Relaxed structures from a DFT study of the reaction PH2C(CH3)3(g) → PHC(CH3)3* + H* (dissociative adsorption; PHC(CH3)3 goes to the In atom and H to the Sb atom) at two bonded surface atoms (bare In and bare Sb) on clean InSb(110)

They can include metastable forms and reference structures, such as a clean host or a free molecule. Learned potentials proposed many of the starting structures, and made any amorphous part.

A slab (C4H23In30PSb30), relaxed in r2SCAN+rVV10 with the first 24 atoms held:
88
Lattice="13.8336 0 0 0 13.0424 0 0 0 30" pbc="T T F"
H 0 1.01 6
H 4.611 1.01 6
H 9.222 1.01 6
H 2.306 3.898 6.024
H 6.917 3.898 6.024
H 11.528 3.898 6.024
H 0 7.532 6
H 4.611 7.532 6
H 9.222 7.532 6
H 2.306 10.419 6.024
H 6.917 10.419 6.024
H 11.528 10.419 6.024
In 0 0 7.429
In 4.611 0 7.429
In 9.222 0 7.429
Sb 2.306 4.891 7.429
Sb 6.917 4.891 7.429
Sb 11.528 4.891 7.429
In 0 6.521 7.429
In 4.611 6.521 7.429
In 9.222 6.521 7.429
Sb 2.306 11.412 7.429
Sb 6.917 11.412 7.429
Sb 11.528 11.412 7.429
In 2.302 3.166 9.688
In 6.919 3.165 9.686
In 11.527 3.168 9.688
In 2.308 9.684 9.683
In 6.913 9.685 9.685
In 11.528 9.683 9.683
Sb 4.61 1.536 9.757
Sb 9.223 1.532 9.758
Sb 13.831 1.533 9.757
Sb 0.001 8.054 9.76
Sb 4.611 8.051 9.756
Sb 9.22 8.055 9.759
Sb 2.301 4.759 12.037
Sb 6.917 4.763 12.031
Sb 11.526 4.768 12.033
In 0.001 6.406 12.033
In 4.608 6.394 12.017
In 9.219 6.408 12.032
Sb 2.306 11.28 12.03
Sb 6.913 11.276 12.037
Sb 11.527 11.272 12.034
In 4.611 12.924 12.023
In 9.222 12.913 12.021
In 13.83 12.915 12.02
Sb 0.005 1.556 14.291
Sb 4.607 1.566 14.299
Sb 9.212 1.559 14.291
Sb 4.605 8.03 14.302
Sb 0.006 8.064 14.33
Sb 9.21 8.068 14.327
In 2.304 3.215 14.438
In 6.91 3.214 14.427
In 11.527 3.188 14.41
In 2.325 9.701 14.408
In 6.886 9.698 14.418
In 11.526 9.701 14.42
In 0.014 5.906 16.116
In 9.222 5.912 16.111
In 4.606 12.465 16.085
In 9.242 12.464 16.08
In 13.814 12.458 16.076
In 4.613 6.091 16.341
Sb 2.317 4.536 16.934
Sb 6.914 4.541 16.921
Sb 11.531 4.534 16.917
Sb 2.293 11.093 16.898
Sb 6.924 11.104 16.902
Sb 11.526 11.068 16.921
H 4.844 9.159 18.132
P 4.429 7.834 18.401
H 3.082 8.088 18.739
H 7.084 6.852 19.14
H 7.037 8.579 19.538
H 5.144 5.336 19.782
C 6.727 7.585 19.868
C 5.21 7.5 20.053
C 4.798 6.093 20.489
H 3.714 6.001 20.588
H 4.992 9.557 20.744
H 7.216 7.374 20.822
C 4.737 8.545 21.064
H 3.658 8.493 21.216
H 5.243 5.873 21.463
H 5.224 8.362 22.027

A slab (C4H23In30PSb30), relaxed in r2SCAN+rVV10 with the first 24 atoms held:
88
Lattice="13.8336 0 0 0 13.0424 0 0 0 30" pbc="T T F"
H 0 1.01 6
H 4.611 1.01 6
H 9.222 1.01 6
H 2.306 3.898 6.024
H 6.917 3.898 6.024
H 11.528 3.898 6.024
H 0 7.532 6
H 4.611 7.532 6
H 9.222 7.532 6
H 2.306 10.419 6.024
H 6.917 10.419 6.024
H 11.528 10.419 6.024
In 0 0 7.429
In 4.611 0 7.429
In 9.222 0 7.429
Sb 2.306 4.891 7.429
Sb 6.917 4.891 7.429
Sb 11.528 4.891 7.429
In 0 6.521 7.429
In 4.611 6.521 7.429
In 9.222 6.521 7.429
Sb 2.306 11.412 7.429
Sb 6.917 11.412 7.429
Sb 11.528 11.412 7.429
In 2.305 3.166 9.684
In 6.915 3.169 9.69
In 11.529 3.166 9.687
In 2.312 9.683 9.683
In 6.911 9.679 9.679
In 11.524 9.68 9.681
Sb -0.001 1.532 9.758
Sb 4.611 1.534 9.757
Sb 9.221 1.535 9.755
Sb 4.611 8.043 9.768
Sb 0.001 8.058 9.756
Sb 9.219 8.051 9.76
Sb 2.307 4.769 12.023
Sb 6.916 4.763 12.04
Sb 11.534 4.768 12.03
In 0.003 6.411 12.028
In 9.222 6.402 12.034
Sb 2.305 11.278 12.031
Sb 6.913 11.276 12.024
Sb 11.52 11.267 12.032
In 4.611 12.921 12.024
In 9.219 12.915 12.015
In 13.824 12.907 12.015
In 4.615 6.407 12.054
Sb 0 1.54 14.289
Sb 4.61 1.558 14.3
Sb 9.218 1.57 14.277
Sb 0.006 8.064 14.326
Sb 4.61 8.051 14.346
Sb 9.214 8.062 14.328
In 2.298 3.194 14.394
In 6.909 3.213 14.437
In 11.533 3.191 14.406
In 2.319 9.708 14.414
In 6.906 9.708 14.408
In 11.528 9.701 14.421
In 9.202 5.909 16.118
In 13.825 5.9 16.102
In 0.006 12.448 16.086
In 4.619 12.456 16.087
In 9.265 12.476 16.059
In 4.586 6.072 16.334
Sb 2.282 4.499 16.893
Sb 6.898 4.541 16.933
Sb 11.515 4.53 16.917
Sb 2.314 11.075 16.914
Sb 6.957 11.114 16.88
Sb 11.537 11.073 16.918
H 6.929 8.212 18.694
H 4.942 9.845 18.838
P 4.233 7.028 18.874
H 2.909 7.42 19.18
H 4.214 5.781 19.536
C 6.712 7.866 19.707
H 7.011 6.817 19.786
C 4.821 9.52 19.874
C 5.236 8.061 20.061
H 3.781 9.681 20.164
H 7.33 8.446 20.399
H 5.456 10.16 20.493
C 4.962 7.613 21.496
H 5.277 6.581 21.661
H 3.903 7.694 21.748
H 5.521 8.252 22.185

A slab (C4H23In30PSb30), relaxed in r2SCAN+rVV10 with the first 24 atoms held:
88
Lattice="13.8336 0 0 0 13.0424 0 0 0 30" pbc="T T F"
H 0 1.01 6
H 4.611 1.01 6
H 9.222 1.01 6
H 2.306 3.898 6.024
H 6.917 3.898 6.024
H 11.528 3.898 6.024
H 0 7.532 6
H 4.611 7.532 6
H 9.222 7.532 6
H 2.306 10.419 6.024
H 6.917 10.419 6.024
H 11.528 10.419 6.024
In 0 0 7.429
In 4.611 0 7.429
In 9.222 0 7.429
Sb 2.306 4.891 7.429
Sb 6.917 4.891 7.429
Sb 11.528 4.891 7.429
In 0 6.521 7.429
In 4.611 6.521 7.429
In 9.222 6.521 7.429
Sb 2.306 11.412 7.429
Sb 6.917 11.412 7.429
Sb 11.528 11.412 7.429
In 2.304 3.165 9.686
In 6.92 3.166 9.688
In 11.529 3.167 9.687
In 2.31 9.685 9.685
In 6.915 9.683 9.682
In 11.529 9.683 9.683
Sb -0.001 1.531 9.758
Sb 4.612 1.535 9.757
Sb 9.225 1.532 9.757
Sb 0.003 8.055 9.759
Sb 4.613 8.05 9.757
Sb 9.222 8.054 9.759
Sb 2.305 4.761 12.03
Sb 6.921 4.759 12.037
Sb 11.528 4.767 12.033
In 0.003 6.406 12.031
In 4.614 6.394 12.02
In 9.22 6.407 12.033
Sb 2.31 11.276 12.036
Sb 6.917 11.279 12.03
Sb 11.529 11.272 12.034
In 0.001 12.912 12.021
In 4.613 12.923 12.023
In 9.226 12.916 12.021
Sb 0.011 1.56 14.289
Sb 4.616 1.565 14.3
Sb 9.217 1.557 14.293
Sb 4.615 8.028 14.305
Sb 0.01 8.067 14.325
Sb 9.215 8.065 14.329
In 2.314 3.214 14.426
In 6.918 3.216 14.439
In 11.53 3.188 14.409
In 2.334 9.697 14.417
In 6.895 9.701 14.407
In 11.528 9.701 14.419
In 0.002 5.91 16.109
In 9.211 5.906 16.114
In 4.612 12.465 16.086
In 9.238 12.459 16.078
In 13.808 12.467 16.078
In 4.611 6.094 16.351
Sb 2.31 4.538 16.919
Sb 6.908 4.537 16.937
Sb 11.527 4.533 16.917
Sb 2.291 11.106 16.9
Sb 6.924 11.092 16.898
Sb 11.526 11.068 16.921
H 4.328 9.158 18.11
P 4.766 7.846 18.404
H 6.105 8.132 18.748
H 2.144 6.766 19.16
H 2.116 8.507 19.495
H 4.152 5.36 19.842
C 2.465 7.539 19.862
C 3.983 7.525 20.057
C 4.453 6.149 20.534
H 5.539 6.11 20.649
H 4.088 9.605 20.698
H 1.98 7.343 20.822
C 4.401 8.617 21.043
H 5.481 8.63 21.196
H 4.004 5.932 21.507
H 3.924 8.431 22.01
